First-principles data

Within PW6B95-D3(BJ)//ωB97X-D3(BJ), the gas-phase oxidative addition Ru(cod)(CO)2 + SiH2Cl2 → Ru(SiH2Cl)(cod)Cl(CO)2 (cod: 1,5-cyclooctadiene) (remark: the same calculation in ωB97M-V missed its lab check on transition metals' reaction enthalpies) is found to have an enthalpy of reaction at 298 K of -102.6 kJ/mol. Within ωB97M-V//ωB97X-D3(BJ), the gas-phase formation of Mo(CH3)2Cl2 and Al(CH3)2Cl from Mo(CH3)Cl3 and Al(CH3)3 via ligand exchange (remark: not checked against measurements) is found to have an enthalpy of reaction at 298 K of -44.0 kJ/mol, a Gibbs free energy of reaction at 100 °C and 1 bar of -47.7 kJ/mol, a Gibbs free energy of reaction at 200 °C and 1 bar of -49.1 kJ/mol, a Gibbs free energy of reaction at 300 °C and 1 bar of -50.7 kJ/mol and a Gibbs free energy of reaction at 400 °C and 1 bar of -52.4 kJ/mol. the gas-phase formation of Cu(CH3CH2O) and HCl from CuCl and CH3CH2OH by protonolysis was studied in PW6B95-D3(BJ)//ωB97X-D3(BJ) (remark: the same calculation in ωB97M-V missed its lab check on transition metals' reaction enthalpies), where its enthalpy of reaction at 298 K equals 123.9 kJ/mol. the gas-phase oxidative addition of CH3OH to Ir(CH2CHCH2)(CO)3 to form IrH(CH2CHCH2)(CH3O)(CO)3 was studied in PBE0-D3(BJ)//ωB97X-D3(BJ) (remark: the same calculation in ωB97M-V missed its lab check on transition metals' reaction enthalpies), where its enthalpy of reaction at 298 K equals 72.0 kJ/mol. RhCl3 + SiH2Cl2 → Rh(SiHCl2)Cl2 + HCl (silylation, gas phase) was studied in r2SCAN-D4//ωB97X-D3(BJ) (remark: not checked against measurements; a ground state's spin is unsure), where its enthalpy of reaction at 298 K equals -79.7 kJ/mol. Within ωB97M-V//ωB97X-D3(BJ), the gas-phase formation of RhClF5 and TiCl3F from RhF6 and TiCl4 via ligand exchange (remark: not checked against measurements) is found to have an enthalpy of reaction at 298 K of -80.3 kJ/mol, a Gibbs free energy of reaction at 100 °C and 1 bar of -95.4 kJ/mol, a Gibbs free energy of reaction at 200 °C and 1 bar of -99.4 kJ/mol, a Gibbs free energy of reaction at 300 °C and 1 bar of -103.4 kJ/mol and a Gibbs free energy of reaction at 400 °C and 1 bar of -107.5 kJ/mol. the gas-phase formation of AlClF2 and CH4 from Al(CH3)ClF and HF by protonolysis was studied in CCSD(T)//ωB97X-D3(BJ), where its enthalpy of reaction at 298 K equals -166.7 kJ/mol. the gas-phase formation of In(CH3)F2 and In(CH3)2F from InF3 and In(CH3)3 via ligand exchange was studied in CCSD(T)//ωB97X-D3(BJ) (remark: not checked against measurements), where its enthalpy of reaction at 298 K equals -83.2 kJ/mol. Within PBE0-D3(BJ)//ωB97X-D3(BJ), the gas-phase formation of Al(PH2)Cl2 and HCl from AlCl3 and PH3 by protonolysis is found to have an enthalpy of reaction at 298 K of 91.0 kJ/mol. Within r2SCAN-D4//ωB97X-D3(BJ), the gas-phase formation of TiH3Cl and HCl from TiH2Cl2 and H2 by protonolysis (remark: the same calculation in ωB97M-V missed its lab check on transition metals' reaction enthalpies) is found to have an enthalpy of reaction at 298 K of 209.9 kJ/mol. Within CCSD(T)//ωB97X-D3(BJ), the gas-phase formation of TaH3Br2 and BH2Br from TaH2Br3 and BH3 via ligand exchange (remark: not checked against measurements) is found to have an enthalpy of reaction at 298 K of 63.5 kJ/mol. the gas-phase formation of WH2(O)Cl2 and AlH2Cl from WH(O)Cl3 and AlH3 via ligand exchange was studied in r2SCAN-D4//ωB97X-D3(BJ) (remark: not checked against measurements), where its enthalpy of reaction at 298 K equals -83.6 kJ/mol. Within ωB97M-V//ωB97X-D3(BJ), the gas-phase abstraction Cu(Me-amd) + O → Cu(CH3NC(CH2)NCH3) + OH (Me-amd: N,N'-dimethylacetamidinate) (remark: this method missed its lab check on transition metals' reaction enthalpies) is found to have an enthalpy of reaction at 298 K of -25.1 kJ/mol, a Gibbs free energy of reaction at 100 °C and 1 bar of -31.9 kJ/mol, a Gibbs free energy of reaction at 200 °C and 1 bar of -34.2 kJ/mol, a Gibbs free energy of reaction at 300 °C and 1 bar of -36.7 kJ/mol and a Gibbs free energy of reaction at 400 °C and 1 bar of -39.3 kJ/mol. Within r2SCAN-D4//ωB97X-D3(BJ), Al(CH3)2Cl + Si2Cl6 → Al(SiCl3)(CH3)2 + SiCl4 (silylation, gas phase) (remark: not checked against measurements) is found to have an enthalpy of reaction at 298 K of 70.8 kJ/mol. the gas-phase formation of AlH2(CH3) and CH4 from AlH(CH3)2 and H2 by protonolysis was studied in CCSD(T)//ωB97X-D3(BJ), where its enthalpy of reaction at 298 K equals -13.7 kJ/mol. the gas-phase oxidative addition of CH4 to Ir(acac) giving IrH(acac)(CH3) (acac: acetylacetonate) was studied in ωB97M-V//ωB97X-D3(BJ) (remark: this method missed its lab check on transition metals' reaction enthalpies), where its enthalpy of reaction at 298 K equals -141.7 kJ/mol, its Gibbs free energy of reaction at 100 °C and 1 bar equals -92.5 kJ/mol, its Gibbs free energy of reaction at 200 °C and 1 bar equals -79.1 kJ/mol, its Gibbs free energy of reaction at 300 °C and 1 bar equals -66.0 kJ/mol and its Gibbs free energy of reaction at 400 °C and 1 bar equals -53.1 kJ/mol.